formula; space group; functional; remark; result
TlFeO2Br2; #25; r²SCAN+U+rVV10; -; "energy above hull (E_hull) 156 meV/atom; theoretical density 6.20 g/cm3; energy of formation including the spin-orbit interaction -0.925 eV per atom"
YbOsB2; #62; DFT-r2SCAN; -; "mean Yb Bader volume 13.0 Å^3; mean Os Bader volume 17.8 Å^3; mean B Bader volume 8.6 Å^3"
Ba3EuBr4F4; #99; r²SCAN+rVV10; -; ΔHf -3.4 eV per atom
CsTlAg2Br4; #23; r²SCAN shifted to the HSE06 gap + SOC; -; "photon energy hν at the 1 per micron onset of direct absorption 3.71 eV; calculated absorption threshold measured from the band-gap energy 0.65 eV; photon energy hν at the 10 per micron onset of direct absorption 4.06 eV; direct contribution to the absorption coefficient at 589 nm 0.00 per μm; η_max of an ideal 0.5 μm thick solar cell (direct transitions only) 0.6 %"
MgTi; P4/nmm; DFT-r2SCAN; -; "mean Mg Bader volume 13.2 Å^3; mean Ti Bader volume 23.6 Å^3"
RbHgGaF6; #149; DFT-r2SCAN; -; "effective mass of electrons in the (001) plane 0.71 m_e; c-axis electron effective mass 1.1 m_e"
YSeF; #194; DFT-r2SCAN; -; "Y 4d electron count per atom (filled states) 1.4; occupied Y 4d band centre relative to the VBM -3.37 eV; Se 4p electron count per atom (filled states) 4.8; occupied Se 4p band centre relative to the VBM -1.79 eV; F 2p electron count per atom (filled states) 5.6; occupied F 2p band centre relative to the VBM -5.02 eV"
Zn2AlCr3Se8; #166; DFT-r2SCAN; -; "mean Zn Bader volume 15.0 Å^3; mean Al Bader volume 5.4 Å^3; mean Cr Bader volume 10.7 Å^3; mean Se Bader volume 28.2 Å^3"
MgCoSn3; #12; DFT-r2SCAN; -; "plasma frequency 3.04 eV; rms band velocity at the Fermi level 4.67 ×10⁵ m/s; product of electrical resistivity ρ and carrier mean free path λ 26.5 ×10⁻¹⁶ Ω m²; minimum unscreened plasma frequency 2.65 eV; largest principal plasma frequency 3.35 eV; ρλ product along the best axis 21.0 ×10⁻¹⁶ Ω m²"
PaUO4; #141; r²SCAN+U; -; "Pa–O nearest-neighbor distance 2.33 Å; U–O nearest-neighbor distance 2.42 Å"
NiPtSi; #62; DFT-r2SCAN; -; ρλ figure of merit along the worst transport axis 18.9 ×10⁻¹⁶ Ω m²
PuRhHg; #63; DFT-r2SCAN; -; "reflectivity for light of wavelength 450 nm 49 %; reflectivity for light of wavelength 550 nm 56 %; reflectivity for light of wavelength 633 nm 56 %; reflectivity for light of wavelength 650 nm 56 %"
ScRhP; #62; DFT-r2SCAN; -; "C11 269 GPa; C12 119 GPa; C13 105 GPa; C22 283 GPa; C23 138 GPa; C33 307 GPa"
Cs5SbO; #71; r²SCAN+rVV10 shifted to the HSE06 gap; -; "calculated absorption threshold measured from the band-gap energy 0.38 eV; photon energy hν at the 10 per micron onset of direct absorption 1.93 eV; direct contribution to the absorption coefficient at 589 nm 17 per μm; η_max of an ideal 0.5 μm thick solar cell (direct transitions only) 23.8 %"
Ag2AuSn2; #2; DFT-r2SCAN; -; "plasma frequency 6.29 eV; rms band velocity at the Fermi level 10.4 ×10⁵ m/s; product of electrical resistivity ρ and carrier mean free path λ 13.5 ×10⁻¹⁶ Ω m²; minimum unscreened plasma frequency 5.36 eV; largest principal plasma frequency 6.81 eV; ρλ product along the best axis 11.5 ×10⁻¹⁶ Ω m²"
Fe2IrPd; #123; DFT-r2SCAN; -; electronic density of states at the Fermi level N(EF) 0.65 per eV per atom
Ag6GaSb; #123; DFT-r2SCAN; -; "Sb NQCC (absolute value) 45.2 MHz; highest Sb NQR frequency 13.6 MHz"
ordered Sr0.5Ca0.5Y; #99; DFT-r2SCAN; -; "volume-normalised absorption cross-section of a small spherical particle in water over 400–700 nm 38 μm²/μm³; volume-normalised absorption cross-section of a small spherical particle in water over 700–1350 nm 6.1 μm²/μm³"
BaMg5Si3; #63; DFT-r2SCAN; -; bulk modulus K 50 GPa
BaHgSiS4; #40; r²SCAN+rVV10; -; "Si–S nearest-neighbor distance 2.10 Å; Hg–S nearest-neighbor distance 2.43 Å; Ba–S nearest-neighbor distance 3.20 Å"
La3Ru2Sn2; #71; DFT-r2SCAN; -; "Ru–Ru nearest-neighbor distance 2.31 Å; Ru–Sn nearest-neighbor distance 2.73 Å; La–Ru nearest-neighbor distance 3.01 Å; La–Sn nearest-neighbor distance 3.32 Å"
Ba3Mg2Ag4Zn2; #164; DFT-r2SCAN; -; ΔHf -0.2 eV per atom
Sr2AgZn3; Cm; DFT-r2SCAN; metallic, and in good metals electrons carry most of the heat; "K/μ 2.57; longitudinal sound velocity vL 3.35 km s⁻¹; sound velocity vT (shear mode) 1.70 km s⁻¹; average sound velocity 1.90 km s⁻¹; Debye temperature 197 K; κ_min 0.45 W/mK"
Pr3Au3Bi4; #220; DFT-HSE06; 4f levels left out; calculated minimum vertical gap between the valence and conduction bands 0.78 eV